Calculated properties

At the r2SCAN+D3(BJ) level, rhombohedral S$_6$SnTiZr [No. 148] (R$\bar{3}$ chemical order, 100% hetero-pairs) shows an orientationally averaged effective hole mass (harmonic average) of 0.763 mₑ and an energy per atom referenced to the R3 atomic arrangement of 0.033 meV/atom.
At the MS-B86bl level, rhombohedral B$_4$CCl$_6$O [No. 160] shows an orientationally averaged effective hole mass (harmonic average) of 4.920 mₑ.